Computed values

formula	symmetry	case	method	computed Eg [eV]
TlGaSSe	P3m1	-	r2SCAN+D3(BJ)	0.40
Ti3Si5Ge	C2, no. 5	uniaxially strained by -1.5% along [100]	HSE06 hybrid DFT	0.00